Calculated properties

CuLi (Fd3̄m), (1 1 0) slab; r2SCAN; γ_surf: 0.93 J/m2
CsSe₃Sn (P1̄), (1 0 0) slab; r2SCAN+rVV10; γ_surf: 0.27 J/m2
Cd₄Te₅Zn (I4̄m2), (1 0 0) slab; r2SCAN+rVV10; γ_surf: 0.38 J/m2
ordered inverse spinel zinc orthotitanate, (1 0 0) slab; r2SCAN; γ_surf: 1.27 J/m2
cubic perovskite strontium cobaltite (Pm3̄m), (1 1 0) slab; r2SCAN; γ_surf: 0.95 J/m2
Rh₂Sc₆Sn (Immm), (1 1 0) slab; r2SCAN; γ_surf: 1.30 J/m2
sodium bismuth sulfide (R3̄m), (213̄4) slab; r2SCAN; γ_surf: 0.38 J/m2
As₂Rh₄Sr (P4₂/mnm), (1 1 0) slab; r2SCAN; γ_surf: 1.29 J/m2
iridium dioxide (P4₂/mnm), (1 0 1) slab; r2SCAN+rVV10; γ_surf: 2.29 J/m2
Zr3Co8Al (R3m), (10-17) surface; r2SCAN; γ_surf: 2.34 J/m2
STe₅Y₄ (C2/m), (0 0 1) slab; r2SCAN+rVV10; γ_surf: 0.47 J/m2
Fe₃MnNb₂ (P6₃/mmc), (112̄1) slab; r2SCAN; γ_surf: 2.69 J/m2
Li₃O₄W (P2/c), (1 0 1̄) slab; r2SCAN; γ_surf: 0.29 J/m2
Pd₂₀Sb₇ (R3̄), (112̄0) slab; r2SCAN+rVV10; γ_surf: 1.53 J/m2
Cu₈S₁₂Sn₃Ti (P1), (1 0 1) slab; r2SCAN; γ_surf: 0.41 J/m2
Magnéli phase O₉V₅ (P1̄), (1 0 2̄) slab; r2SCAN+rVV10; γ_surf: 1.17 J/m2
Bi₂KNaO₁₂Ti₄ (Amm2), (0 1 1) slab; r2SCAN (remark: may be polar); γ_surf: 1.82 J/m2
In2TeSe2 (I41md), (110) surface; r2SCAN+rVV10; γ_surf: 0.51 J/m2
AlOSc₃ (Pm3̄m), (1 1 0) slab; r2SCAN+rVV10; γ_surf: 1.83 J/m2
YBO3 (P21/c), (001) surface; r2SCAN+rVV10; γ_surf: 1.04 J/m2
Cs₁₂Hg₁₁PbSb₁₂Se₃₆ (Cm), (0 1 0) slab; r2SCAN; γ_surf: 0.19 J/m2
GeZr₃ (P4₂/n), (1 3 0) slab; r2SCAN+rVV10; γ_surf: 2.09 J/m2
Mg(CH₅N₃)₆(BH₄)₂ (R3̄), (101̄1) slab; r2SCAN+rVV10; γ_surf: 0.20 J/m2
Ge₂PtY₃ (Pnma), (1 0 2) slab; r2SCAN; γ_surf: 1.26 J/m2
RbSnIO6 (P6322), (0001) surface; r2SCAN; γ_surf: 0.33 J/m2
cobalt distannide (I4/mcm), (3 1 2) slab; r2SCAN; γ_surf: 0.79 J/m2
V2O5 (Pnma), (001) surface; r2SCAN+rVV10; γ_surf: 0.21 J/m2
Ag₂BeSnTe₄ (I4̄), (1 1 2) slab; r2SCAN (remark: may be polar); γ_surf: 0.38 J/m2
2H-niobium diselenide, (0001) slab; r2SCAN+rVV10; γ_surf: 0.19 J/m2
Bi₄Cu₃O₁₄V₂ (P1̄), (1 1̄ 1) slab; r2SCAN+U; γ_surf: 0.73 J/m2
ErIrSi (Pnma), (102) surface; r2SCAN; γ_surf: 1.73 J/m2
nickel disilicide (Fm3̄m), (1 1 1) slab, non-spin-polarized; r2SCAN; γ_surf: 1.14 J/m2